DFT results

DFT (PBEsol) gives the (102) surface of LaCr2Th2N6 (I4/mmm) a surface energy σ of 1.54 J m⁻². r2SCAN meta-GGA predicts that the (20$\bar{2}$1) facet of ZrMn$_{2}$Pd$_{3}$ (P$\bar{3}$m1, no. 164) has a surface energy σ of 1.54 J m⁻². r²SCAN+rVV10 gives the (10$\bar{1}$1) facet of Cs$_{6}$O(NO$_{3}$)(N$_{3}$)$_{3}$ (R$\bar{3}$c, no. 167) (remark: perhaps lowered by a distortion) a surface energy σ of 0.20 J m⁻². r²SCAN+rVV10 predicts that the (001) facet of BaSbAs$_{2}$ (C2/m, no. 12) has a surface energy σ of 0.47 J m⁻². r2SCAN meta-GGA gives the (101) facet of CsMgAlF$_{6}$ (Imma, no. 74) (same orientation, cut at a different position) a surface energy σ of 0.76 J m⁻². r2SCAN meta-GGA predicts that the (110) surface of Ba3SrAl2Os2O12 (Pn-3m) (remark: may be polar) has a surface energy σ of 1.39 J m⁻². r2SCAN meta-GGA gives the (101) surface of Al2Ge2O7 (P2/m) a surface energy σ of 1.25 J m⁻². r2SCAN meta-GGA predicts that the (100) facet of Ba$_{4}$TiAs$_{4}$ (P$\bar{4}$3n, no. 218) (remark: may be polar) has a surface energy σ of 0.57 J m⁻². r2SCAN meta-GGA gives the (0001) facet of Hf$_{3}$Ta$_{3}$Bi$_{2}$ (R32, no. 155) a surface energy σ of 1.43 J m⁻². r2SCAN meta-GGA predicts that the (10$\bar{1}$2) facet of Ta$_{5}$CN$_{4}$ (P$\bar{6}$m2, no. 187) has a surface energy σ of 2.98 J m⁻². r2SCAN meta-GGA predicts that the (10$\bar{1}$0) facet of TiTa$_{2}$Co$_{9}$ (P$\bar{3}$m1, no. 164) has a surface energy σ of 2.73 J m⁻². r2SCAN meta-GGA gives the (001) facet of Cs$_{2}$Hg(TeO$_{3}$)$_{2}$ (C2/m, no. 12) a surface energy σ of 0.20 J m⁻². r2SCAN meta-GGA gives the (210) facet of NaCaP (P4/nmm, no. 129) a surface energy σ of 0.59 J m⁻². r2SCAN meta-GGA predicts that the (211) facet of CuCr$_{5}$S$_{8}$ (I$\bar{4}$m2, no. 119) has a surface energy σ of 0.74 J m⁻². r2SCAN meta-GGA predicts that the (100) facet of Ca$_{7}$Ni$_{13}$ (Cmcm, no. 63) has a surface energy σ of 0.96 J m⁻². r2SCAN meta-GGA gives the (101) facet of CoNiGe (Pnma, no. 62) a surface energy σ of 1.61 J m⁻². r2SCAN meta-GGA predicts that the (031) surface of CaSiO3 (Imma) has a surface energy σ of 1.12 J m⁻². r2SCAN meta-GGA gives the (20-1) surface of brannerite-type MgV2O6 (C2/m) a surface energy σ of 0.81 J m⁻². r2SCAN meta-GGA predicts that the (001) facet of Cs$_{3}$Ag$_{2}$AuBi$_{2}$ (C2/m, no. 12) (remark: may be polar) has a surface energy σ of 0.27 J m⁻². r2SCAN meta-GGA predicts that the (101) facet of Nb$_{4}$O$_{5}$ (P4$_{2}$/nmc, no. 137) has a surface energy σ of 1.81 J m⁻². r²SCAN+rVV10 predicts that the (0001) surface of Nb3TeI6Br (P3m1) has a surface energy σ of 0.15 J m⁻². r2SCAN meta-GGA gives the (110) facet of Ta$_{2}$TcC$_{2}$ (P4/nmm, no. 129) a surface energy σ of 1.95 J m⁻². r2SCAN meta-GGA gives the (102) facet of TaNiB (Pmmn, no. 59) (spin-restricted) a surface energy σ of 2.98 J m⁻². DFT (PBEsol) gives the (110) facet of Ti$_{12}$Mn$_{12}$N$_{5}$ (F$\bar{4}$3m, no. 216) a surface energy σ of 2.89 J m⁻². r2SCAN meta-GGA predicts that the (20$\bar{2}$1) facet of V$_{3}$Co$_{3}$GaGe$_{2}$ (P$\bar{6}$2m, no. 189) has a surface energy σ of 1.94 J m⁻². r2SCAN meta-GGA predicts that the (10$\bar{1}$2) facet of HfTaFe$_{6}$ (P$\bar{6}$m2, no. 187) has a surface energy σ of 2.67 J m⁻². r2SCAN meta-GGA predicts that the (114) facet of Ca$_{2}$MnAl$_{3}$ (C2, no. 5) has a surface energy σ of 1.07 J m⁻². r2SCAN meta-GGA predicts that the (331) facet of Co$_{2}$MnAl (Fm$\bar{3}$m, no. 225) has a surface energy σ of 2.55 J m⁻². r2SCAN meta-GGA gives the (111) facet of NiPd$_{2}$Ag (P4/mmm, no. 123) a surface energy σ of 1.29 J m⁻². r2SCAN meta-GGA gives the (3$\bar{1}$$\bar{2}$1) facet of MnFe$_{3}$Si$_{4}$ (R3, no. 146) a surface energy σ of 2.01 J m⁻². r2SCAN meta-GGA gives the (30$\bar{2}$) facet of triphosphorus pentanitride (P2$_{1}$/c, no. 14) a surface energy σ of 1.00 J m⁻². r2SCAN meta-GGA gives the (010) surface of MnCo3NiAl4 (Cmmm) a surface energy σ of 2.06 J m⁻².